Computed values

GeNb2Te4 in P21/c by r2SCAN+rVV10 => rigidity modulus 26 GPa, Young's modulus 64 GPa
La<sub>4</sub>RuSi<sub>5</sub>O<sub>18</sub> in P1 by r²SCAN => rigidity modulus 38 GPa, Young's modulus 98 GPa
Zr<sub>2</sub>PtSi<sub>2</sub> in Immm by r²SCAN => rigidity modulus 104 GPa, Young's modulus 260 GPa
Ba2 F20 Ru1 Zr3 in #1 by r²SCAN => rigidity modulus 18 GPa, Young's modulus 47 GPa